ordered Hf0.5Zr0.5O2 (space group No. 7), complex formed by a C-on-O substitution and a Mg-on-Hf substitution, alloy with ordered site occupancies, energetically preferred defect structure taken separately for each charge by HSE06 (remark: the supercell may bias an open shell's anisotropy; a charge isn't stable at this strain; not checked against measurements) => ΔE_form (+2% biaxial strain, (001) plane, q = -1, EF at VBM) -61 meV